First-principles data

r²SCAN on HSE06 geometries run on m-HfO2, defect pair of an O vacancy defect and a Ba substitutional on Hf, charge +1, spin 1/2, on the O site with 3 Hf at a mean 2.08 Å, about C1 symmetry, nucleus: Ba with 8 O at 2.40 to 3.35 Å, part of the defect, 2.42 Å from the atom with the most spin (remark: this charge is never the stable one) finished: ¹³⁷Ba nuclear quadrupole coupling constant = -157 MHz, N↑ − N↓ in the atom's Voronoi cell = 0.033 electrons